With GGA-PBE, we obtain for La<sub>2</sub>AuGe<sub>3</sub>Si<sub>3</sub> [Amm2] (at p = 1 GPa) an electronic density of states near the Fermi level (within about 0.2 eV) of 0.304 states/eV per atom.
With r²SCAN, we obtain for InTaCSn [P3m1] (at 0.5 GPa) an electronic density of states near the Fermi level (within about 0.2 eV) of 0.412 states/eV per atom and a Fermi-surface average of v<sub>F</sub> of 3.859 10⁵ m/s.
Calculations on Fe4STe3 [Pmm2] with PW91 yield an electronic density of states near the Fermi level (within about 0.2 eV) of 0.713 states/eV per atom, a spin polarisation of the electronic states near the Fermi level of -11.36 % and a highest spin moment of any atom of 1.915 μB.
With r²SCAN, we obtain for Hf2Au [I4/mmm] an electronic density of states near the Fermi level (within about 0.2 eV) of 0.307 states/eV per atom and a Fermi-surface average of v<sub>F</sub> of 5.520 10⁵ m/s.
Calculations on AgGaSSe [P3m1] with r2SCAN+rVV10 yield an electronic density of states near the Fermi level (within about 0.2 eV) of 0.378 states/eV per atom.
With r²SCAN, we obtain for titanium tantalum aluminum carbide (TiTaAlC) [P-3m1] an electronic density of states near the Fermi level (within about 0.2 eV) of 0.257 states/eV per atom.
With vdW-DF-C09, we obtain for SbTaS2Se2 [P-6m2] (+0.5% uniaxial strain along [11-20]) an electronic density of states near the Fermi level (within about 0.2 eV) of 0.612 states/eV per atom.
In experiments on unstrained VPt3 (phase not stated), the ordered moment is 1 μB (for V, 1.7 K, atomically ordered). With r²SCAN, we obtain for VPt3 [Pm-3m] (-1.5% biaxial strain in the (111) plane) an electronic density of states near the Fermi level (within about 0.2 eV) of 0.919 states/eV per atom, a Fermi-surface average of v<sub>F</sub> of 3.131 10⁵ m/s, a spin polarisation of the electronic states near the Fermi level of 59.91 % and a highest spin moment of any atom of 1.689 μB.
With r²SCAN, we obtain for zirconium titanium nitride (Zr<sub>2</sub>Ti<sub>3</sub>N<sub>5</sub>) [C2/m] (+3% [001] uniaxial strain) an electronic density of states near the Fermi level (within about 0.2 eV) of 0.405 states/eV per atom, a strain energy per atom of 10.48 meV/atom and a uniaxial stress (tension positive) of 10.94 GPa.
Calculations on Yb [Im-3m] with PBEsol+SOC yield an electronic density of states near the Fermi level (within about 0.2 eV) of 2.791 states/eV per atom and a Fermi-surface average of v<sub>F</sub> of 0.759 10⁵ m/s.
Calculations on GaBAsSb [Pmm2] (+3% [100] uniaxial strain) with r2SCAN+D4 (remark: doubtful) yield an electronic density of states near the Fermi level (within about 0.2 eV) of 0.035 states/eV per atom.
Calculations on intermetallic LiCd<sub>2</sub> [P6/mmm] (at the lattice parameters of LiAg<sub>2</sub>) with GGA-PBE yield an electronic density of states near the Fermi level (within about 0.2 eV) of 0.246 states/eV per atom and a Fermi-surface average of v<sub>F</sub> of 11.15 10⁵ m/s.